{"compound": "L12 TaRh3", "space_group": "No. 221", "system": "Sb_Ta defect, substitution level 1/8", "method": "MACE-MPA-0 (machine-learned potential)", "substitution energy [eV]": 1.42}
{"compound": "YMnCrSi2", "space_group": "No. 119", "system": "Ti_Mn defect, substitution level 1/5", "method": "r²SCAN", "substitution energy [eV]": 0.08}
{"compound": "C40 WSi2", "system": "Er_W defect, substitution level 1/9", "method": "r²SCAN", "substitution energy [eV]": 0.13}
{"compound": "TiV3O8", "space_group": "P1", "system": "Ta substituting for V (site 1 of 3), 1 in 9", "method": "r2SCAN-L", "remark": "doubtful: it includes the strain energy of another functional's geometry", "substitution energy [eV]": -1.71}